{"compound": "Cs1 Cu2 P1", "space_group": "I4_1/amd", "method": "a learned potential, on a structure that the potential relaxed and DFT didn't", "MLIP-relaxed volume (no DFT relaxation) [Å³ per atom]": 29.97, "E_f (MLIP energy and geometry, not DFT-relaxed) [eV atom⁻¹]": -0.193, "MLIP energy above competing phases (MLIP-relaxed structure, no DFT relaxation) [meV/atom]": 97}
{"compound": "Cu1 Ga5 S8", "space_group": "F-43m", "method": "a learned potential, on a structure that the potential relaxed and DFT didn't", "MLIP-relaxed volume (no DFT relaxation) [Å³ per atom]": 18.12, "E_f (MLIP energy and geometry, not DFT-relaxed) [eV atom⁻¹]": -0.749, "MLIP energy above competing phases (MLIP-relaxed structure, no DFT relaxation) [meV/atom]": 94}
{"compound": "In2 Mg1 Rh2", "space_group": "I4/mmm", "method": "a learned potential, on a structure that the potential relaxed and DFT didn't", "MLIP-relaxed volume (no DFT relaxation) [Å³ per atom]": 16.90, "E_f (MLIP energy and geometry, not DFT-relaxed) [eV atom⁻¹]": -0.383, "MLIP energy above competing phases (MLIP-relaxed structure, no DFT relaxation) [meV/atom]": 138}
{"compound": "Cs1 N5 Ti2 Zr2", "space_group": "R-3m", "method": "a learned potential, on a structure that the potential relaxed and DFT didn't", "MLIP-relaxed volume (no DFT relaxation) [Å³ per atom]": 12.64, "E_f (MLIP energy and geometry, not DFT-relaxed) [eV atom⁻¹]": -1.380, "MLIP energy above competing phases (MLIP-relaxed structure, no DFT relaxation) [meV/atom]": 133}